DFT results

According to ωB97M-V//ωB97X-D3(BJ), the gas-phase dissociation Si(nPr)Cl⁻ → SiCl + nPr⁻ (remark: not checked against measurements) has a reaction energy for dissociation at 0 K of 3.92 eV.

At the ωB97M-V//ωB97X-D3(BJ) level, removal of one neutral iodine atom from AlH2I⁺ in vacuum to leave AlH2⁺ (remark: not checked against measurements) shows a reaction energy for dissociation at 0 K of 1.14 eV.

According to ωB97M-V//ωB97X-D3(BJ), the reaction SiH3(NiPr2)⁺(g) → SiH3⁺(g) + NiPr2(g) (remark: not checked against measurements) has a reaction energy for dissociation at 0 K of 4.09 eV.

According to ωB97M-V//ωB97X-D3(BJ), the gas-phase dissociation WF6(SMe2)⁺ (in loosely held pieces) → WF6 + Me2S⁺ (remark: not checked against measurements) has a reaction energy for dissociation at 0 K of 0.24 eV.

At the ωB97M-V//ωB97X-D3(BJ) level, the gas-phase dissociation TiF4(NCMe)⁺ (rearranged) → TiF3(NCMe)⁺ + F (NCMe: acetonitrile) (remark: not checked against measurements) shows a reaction energy for dissociation at 0 K of 1.25 eV.

At the ωB97M-V//ωB97X-D3(BJ) level, the gas-phase dissociation SnMe3(NHMe)⁻ → SnMe2(NHMe)⁻ + CH3 (remark: not checked against measurements; the ion is at best metastable) shows a reaction energy for dissociation at 0 K of 0.63 eV.

At the ωB97M-V//ωB97X-D3(BJ) level, the gas-phase dissociation SiH(OSiH3)⁺ → SiH + SiH3O⁺ (rearranged) (remark: not checked against measurements) shows a reaction energy for dissociation at 0 K of 3.06 eV.

According to ωB97M-V//ωB97X-D3(BJ), the breakup of the free negative ion ZrCl2⁻ into ZrCl⁻ and Cl fragments (remark: not checked against measurements) has a reaction energy for dissociation at 0 K of 5.78 eV.

At the ωB97M-V//ωB97X-D3(BJ) level, the breakup of the free negative ion InHI⁻ into InI⁻ and H fragments (remark: not checked against measurements) shows a reaction energy for dissociation at 0 K of 2.56 eV.

According to ωB97M-V//ωB97X-D3(BJ), removal of one neutral chlorine atom from WSCl3⁺ in vacuum to leave WSCl2⁺ (remark: not checked against measurements) has a reaction energy for dissociation at 0 K of 4.30 eV.

At the ωB97M-V//ωB97X-D3(BJ) level, the gas-phase dissociation CHF2OCH3⁺ → CH3OCHF⁺ + F (parent molecule: difluoromethyl methyl ether) (remark: not checked against measurements) shows a reaction energy for dissociation at 0 K of 1.15 eV.

According to ωB97M-V//ωB97X-D3(BJ), the BiI2 + I⁺ dissociation channel of the isolated, rearranged BiI3⁺ ion (remark: not checked against measurements) has a reaction energy for dissociation at 0 K of 3.26 eV.

At the ωB97M-V//ωB97X-D3(BJ) level, the gas-phase dissociation TiCpH3⁻ → TiCpH2 + H⁻ (remark: not checked against measurements) shows a reaction energy for dissociation at 0 K of 2.77 eV.

According to ωB97M-V//ωB97X-D3(BJ), the gas-phase dissociation ZrCl3(OMe)⁺ → ZrCl2(OMe) + Cl⁺ (remark: not checked against measurements) has a reaction energy for dissociation at 0 K of 7.42 eV.

According to ωB97M-V//ωB97X-D3(BJ), the dissociation of LaI2⁻ into LaI and I⁻ in the gas phase (remark: not checked against measurements; a ground state's spin is unsure; spin-contaminated) has a reaction energy for dissociation at 0 K of 2.35 eV.

According to ωB97M-V//ωB97X-D3(BJ), the gas-phase dissociation ZrMeCl⁺ → ZrMe⁺ + Cl (remark: not checked against measurements) has a reaction energy for dissociation at 0 K of 4.74 eV.